Calculated properties

Sr5Al [R32], with the lattice vectors of Sr5Mg
functional: HSE12
remark: doubtful: the average over energy may be far from the value at the Fermi level itself, and can even change the other way
density of states within about 0.2 eV of the Fermi energy: 0.938 states/eV per atom

Fe2Pt2Al [C2/m]
functional: PBEsol
density of states within about 0.2 eV of the Fermi energy: 0.727 states/eV per atom
DOS spin polarization near EF: -44.57 %
Hill shear modulus: 63.28 GPa
Hill-averaged Young's modulus: 172.1 GPa
maximum site-projected spin moment: 2.644 μ_B
isotropic Poisson ratio (VRH): 0.360